rev-vdW-DF2 predicts that NbOI2 (C2/m) (remark: doubtful) has a harmonic average of the effective mass of holes over crystal directions of 1.922 m_0.

HSE06 gives Hg<sub>5</sub>S<sub>2</sub>SeTe<sub>2</sub> (C2/m, No. 12) a calculated energy band gap of 0.0 eV.